crystal; symmetry; case; functional; remark; result
amorphous In-Ga-Zn oxide (In:Ga:Zn = 1:4:1); -; In atom (bonded to 6 O at 2.11 to 2.55 Å), defect-free, quenched sample 5; r²SCAN with semicore states; "such values missed their lab check, which had only other elements; a learned potential made the glass"; quadrupole coupling C_Q of ¹¹⁵In 187 MHz
Nb2N; P-31m; Mn on N's site, the lowest of the inequivalent sites, rich limits set by the pure elements or spontaneous vacancies, ignoring other compounds; PBEsol on r²SCAN geometries; not checked against measurements; "solution energy (Nb-rich, Mn from bulk Mn) 3.37 eV; solution energy (N-rich, Mn from bulk Mn) 6.59 eV"
hexagonal boron nitride; -; missing nitrogen atom, total spin moment of 1 μB in the 0 charge state and 0 μB in the -1 charge state; DFT (r2SCAN); this method missed its lab check; "transition level above valence band (0/-1) 3.76 eV; transition level below conduction band (0/-1) 1.03 eV"
amorphous phase of In-Ga-Zn-O with 2:1:2 cation stoichiometry; -; "Zn atom (bonded to 4 O; 2.82 Å from the defect) at interstitial H (charge -1; as H on metal; nearest metals In at 1.8 Å, Zn at 1.9 Å, Ga at 2.7 Å, Zn at 2.8 Å and In at 3.6 Å)"; LAK on r²SCAN geometries; "such values missed their lab check; a learned potential made the glass; usually not the lowest form at this charge; includes a lasting rearrangement of the glass; the sign means little, as η is near 1"; quadrupole coupling C_Q of ⁶⁷Zn 22.1 MHz